| crystal | symmetry | case | method | N(E) within ~0.4 eV of EF [states/eV per atom] |
|---|---|---|---|---|
| HfZr12Al3 | P4/mmm | - | HSE06 | 0.790 |
| SnPtS2Te2 | P3m1 | Ga substituting for Sn, 25% Ga | HSE06+D3(BJ) | 0.152 |